compound & space group & functional & remark & calculated band gap [eV] & measured \\
\hline
BaCaGa & P4/nmm & DFT-r2SCAN & - & 0.00 & - \\
BaSrLaWO$_{6}$ & P$\bar{1}$ & r2SCAN+U & - & 1.27 & - \\
SrCuF$_{6}$ & P$\bar{1}$ & DFT-HSE06 & - & 1.86 & - \\
SrTa$_{2}$Nb$_{2}$O$_{6}$ & P4/mmm & DFT-r2SCAN & - & 0.00 & - \\
orthorhombic barium titanium oxide & - & DFT-HSE06 & - & 3.75 & BaTiO3 (tetragonal, P4mm): band gap 3.3 eV \\
BaSr(SeO$_{3}$)$_{2}$ & R$\bar{3}$ & DFT-HSE06 & - & 5.66 & - \\
KCN & Cc & DFT-HSE06 & - & 6.80 & - \\
Tl$_{4}$TmBi$_{3}$S$_{8}$ & R$\bar{3}$m & DFT-HSE06 & 4f levels left out & 1.06 & - \\
KNaMgO$_{2}$ & C2/c & DFT-HSE06 & - & 4.22 & - \\
C$_{7}$H$_{4}$BrN & P2$_{1}$/c & DFT-HSE06 & - & 4.50 & - \\
CaBi$_{2}$NiO$_{6}$ & P2$_{1}$/c & DFT-HSE06 & - & 1.97 & - \\
K$_{2}$MoH$_{7}$ & C2/c & DFT-HSE06 & - & 1.76 & - \\
YScS & Pmmn & DFT-r2SCAN & - & 0.00 & - \\
AcTeCl & P4/nmm & DFT-HSE06 & - & 1.61 & - \\
K$_{3}$Ca$_{2}$H$_{7}$ & I4/mmm & DFT-HSE06 & - & 4.38 & - \\
CsLa$_{2}$CuTeS$_{3}$ & Cmcm & DFT-HSE06 & - & 2.24 & - \\
Na$_{2}$CdSnS$_{4}$ & I$\bar{4}$ & DFT-HSE06 & - & 2.97 & - \\
SrLaCuTe$_{3}$ & Cmcm & r2SCAN+rVV10 & - & 1.07 & - \\
C18H26N4O12Zn & P-1 & DFT-HSE06 & - & 4.46 & - \\
La$_{5}$YIn$_{6}$ & Immm & DFT-r2SCAN & - & 0.00 & - \\
C$_{26}$H$_{22}$N$_{4}$O$_{4}$ & P$\bar{1}$ & DFT-HSE06 & - & 2.90 & - \\
hafnium oxysulfide & P2$_{1}$3 & GW (G₀W₀@r2SCAN) & - & 4.37 & - \\
Li3Pu2TiS6 & C2/m & DFT-HSE06 & - & 1.37 & - \\
Na$_{2}$ReN$_{3}$ & Cmc2$_{1}$ & DFT-HSE06 & - & 2.70 & - \\
BaSrGeO4 & P212121 & DFT-HSE06 & - & 5.83 & - \\
InW$_{4}$Se$_{8}$ & F$\bar{4}$3m & DFT-HSE06 & - & 0.91 & - \\
BaPuBr6 & R-3 & DFT-HSE06 & - & 2.11 & - \\
sodium hexachlorotitanate(IV) & R$\bar{3}$ & DFT-HSE06 & - & 3.47 & - \\
CoTaTe$_{2}$ & P2$_{1}$/c & DFT-HSE06 & - & 0.08 & - \\
Zn$_{2}$CrSbO$_{6}$ & P2$_{1}$/m & DFT-HSE06 & - & 3.18 & - \\
K$_{2}$NaSb & P6$_{3}$/mmc & DFT-HSE06 & - & 1.00 & - \\
Cs2Tl2SnBr6 & C2/m & r2SCAN+rVV10 & - & 2.79 & - \\